Simulation summary

| compound | case | functional | remark | most negative segregation energy from an interstitial site in bulk WSi2 (negative if segregation is favoured) [eV] |
|---|---|---|---|---|
| B interstitial in the (211) twin boundary of WSi2 with the C11b structure | A = 0.85 nm² per solute | PBEsol | not checked against measurements | -1.85 |
| interstitial N at the coincidence interface of tetragonal WSi2(110) with N-terminated TiN(111) | 0.71 nm² of interface per solute atom, surface cell ratio 4:9, relative rotation 0.2°, residual TiN strain 1.2% / 0.4% | r²SCAN | not checked against measurements; an idealized interface, with no sites tried inside the TiN | -3.75 |